First-principles data

At the r²SCAN+rVV10 level, Ag on 1L 1T-HfSe2 (one adsorbed atom) (remark: may depend on the cell and k-mesh) shows an adatom–Se bond length (shortest) at the most stable site of 2.64 Å, an elevation above the unadsorbed surface's outermost atom at the energetically lowest site of 1.41 Å, a Bader charge at the most stable site of 0.43 e and an abs(m_s) of the adatom from Hirshfeld partitioning, lowest-energy adsorption site of 0.00 μ_B. At the rev-vdW-DF2 level, the band of the wag of NH2 bonded to Mo (one mode per cell) at the reacting site after the step O-MoOCl3* + NH3 → O-MoOCl2(NH2)* + HCl (earlier: MoOCl4 binds at O-H and loses Cl as HCl) on α-cristobalite SiO2(101) surface with 4.9 single silanol groups per nm² (A_cell = 1.6 nm²) (remark: not checked against measurements; the product may have lower forms) shows an IR band intensity per simulation cell (electric field along the surface normal) of 0.1 km/mol. According to DFT (r2SCAN), an additional Cl atom in a-Mo2C (one supercell, lowest-energy site, Mo at 2.35, 2.40, 2.42, 2.47 and 2.52 Å, without ZPE) (remark: not checked against measurements; a site's energy may be too low, if the glass itself settled; a most stable site has a host atom moved to another place, and a lower one may have been missed; a learned potential made the glass) has a solution energy E_s per dissolved atom at the energetically preferred site, from Cl2 gas of 0.39 eV. At the DD-RSH-CAM level, N on Te's site in Mg3CdTe4 [P-43m] (an ordered alloy) (remark: spin-orbit coupling matters here, and is left out; a charge may not be stable; a lower state may be missing; this method missed its lab check) shows an E(+3/+1) - E_VBM of 0.23 eV and an E_CBM - E(+3/+1) of 3.13 eV. According to r²SCAN+rVV10//rev-vdW-DF2, the reaction N2H4* + I* → NH2NH* + HI* on Mo(110) precovered with 5.3 I per nm² (1.12 nm² cell) (remark: not checked against measurements; the layer rearranges into a higher form than its reference, and a lower one may exist) has an energy of reaction with all species adsorbed separately of 0.89 eV. At the PBEsol on r²SCAN geometries level, Ta diffusion by exchange with a vacancy in AlMo3 [#223] (on the Mo sublattice, in a pair with one Mo vacancy) (remark: not checked against measurements) shows an E_b(solute–vacancy), with E_b > 0 for attraction of 0.18 eV. According to hybrid DFT (HSE06), an oxygen vacancy near the a-SiO2/β-Ga2O3(-201) interface (2-coordinated site (all Si) in amorphous SiO2, 5.8 Å away from interface 2) (remark: one site in one model) has a total spin moment in charge state +2 of 0.00 μ_B and a shortest Si···Si separation across the vacancy, charge state +2 of 5.41 Å. According to r²SCAN with a full core hole, the mean spectrum of 8 random O atoms in amorphous oxide of Ga and Zn in the atomic ratio 1:2 (no defects, quench #3, broadening = 1 eV, energy calibrated to expt. ZnO peak) (remark: such values missed their lab check; a learned potential made the glass) has an O K-edge absorption onset at a cross section of 0.25 Mb of 532.50 eV, a spectral centroid E_c of the oxygen K-edge absorption in the range 528 to 548 eV of 538.69 eV and a position of the only O K-edge absorption peak of 535.3 eV. At the DFT-PBEsol level, wurtzite BeO with Mg on 4.17% of the cation sites (stress-free, one quasi-random Be46Mg2O48 cell, lowest unconstrained path found for polarization reversal in 48 formula units) (remark: not checked against measurements) shows a ferroelectric switching barrier of 50.6 meV per formula unit. At the DFT (r2SCAN) level, Be on Ga's site next to Ca on Ga's site in wurtzite GaN [P63mc] (net spin 1 μB at charge -1 and 0 μB at charge -2) (remark: the pair isn't bound at some charges; such values missed their lab check) shows a spectral width of the emission at T = 0 K (e⁻ capture, initial q = -1) of 0.41 eV and a luminescence band width at 0 K for capture of a hole by the defect with charge -2 of 0.32 eV. At the LAK on r²SCAN geometries level, an In atom (bonded to 5 O; 3.17 Å from the defect) at interstitial H (charge -1; as H on metal; nearest metals Ga at 1.6 Å, Ga at 2.0 Å, Ga at 2.9 Å, Ga at 3.0 Å and In at 3.1 Å) in amorphous oxide of In and Ga in the atomic ratio 1:2 (remark: such values missed their lab check, which had only other elements; a learned potential made the glass; usually not the lowest form at this charge) shows a ¹¹⁵In nuclear quadrupole coupling constant (C_Q) of -198 MHz. According to hybrid DFT (HSE06), H interstitial in amorphous In-Sn-Zn-O (In:Sn:Zn = 1:1:1) (150-atom model no. 3, E_F = E_CBM, chemical potential from ½H2) (remark: a learned potential made the glass; not checked against measurements; includes a lasting rearrangement of the glass) has an E_form at the most stable site (OH beside 2 trapped e⁻, q = -1) of -0.46 eV.